Simulation summary

At the r2SCAN+D3(BJ) level, CBrN (space group I4mm) shows a lowest ω_opt(Γ) (< 0 if imaginary) of 126.0 cm⁻¹. At the PET-MAD-S 1.6 (machine-learned potential) level, BaSr2RhO5 (space group Immm) shows a lowest ω_opt(Γ) (< 0 if imaginary) of 50.10 cm⁻¹. According to MACE-MPA-0 (machine-learned potential), ZrCo3Ge4 (space group Pm) has a lowest ω_opt(Γ) (< 0 if imaginary) of 85.17 cm⁻¹. According to rev-vdW-DF2, Sc2S2Te (space group Immm, orthorhombic) has a lowest ω_opt(Γ) (< 0 if imaginary) of 47.66 cm⁻¹. According to PET-OMat-S (machine-learned potential), Mo3Rh2Ni (space group P-6m2, hexagonal) has a lowest ω_opt(Γ) (< 0 if imaginary) of 69.11 cm⁻¹. At the SevenNet-0 (machine-learned potential) level, Pb2ZnSe2Te (space group I-4m2, tetragonal) shows a lowest ω_opt(Γ) (< 0 if imaginary) of 10.33 cm⁻¹. At the SevenNet-0 (machine-learned potential) level, CdPtF6 (space group P-31c) shows a lowest ω_opt(Γ) (< 0 if imaginary) of 58.17 cm⁻¹. According to r²SCAN, URhGa5 (space group P4/mmm, tetragonal) has a lowest ω_opt(Γ) (< 0 if imaginary) of 99.98 cm⁻¹. According to SevenNet-l3i5 (machine-learned potential), Pt10AlGaAs2 (space group I4/mmm, tetragonal) has a lowest ω_opt(Γ) (< 0 if imaginary) of 35.79 cm⁻¹. At the HSE06+D3 level, xenon tetrafluoride (XeF4) (space group I4/m, tetragonal) (at p = 8 GPa) shows a lowest ω_opt(Γ) (< 0 if imaginary) of 184.8 cm⁻¹. According to GGA-PBEsol, AuIn2 (space group Fm-3m, cubic) has a lowest ω_opt(Γ) (< 0 if imaginary) of 117.2 cm⁻¹. At the PET-OMat-S (machine-learned potential) level, Ba2Ca2ZnCu (space group Amm2, orthorhombic) shows a lowest ω_opt(Γ) (< 0 if imaginary) of 44.91 cm⁻¹. According to MACE-MPA-0 (machine-learned potential), TiV3Co4Ge4 (space group Pm, monoclinic) has a lowest ω_opt(Γ) (< 0 if imaginary) of 75.43 cm⁻¹. At the PET-OMAD-S (machine-learned potential) level, Ba2Au3Se2Te2 (space group I4/mmm, tetragonal) shows a lowest ω_opt(Γ) (< 0 if imaginary) of -47.99 cm⁻¹. At the SevenNet-l3i5 (machine-learned potential) level, VAu7 (space group I4/mmm, tetragonal) shows a lowest ω_opt(Γ) (< 0 if imaginary) of 44.15 cm⁻¹.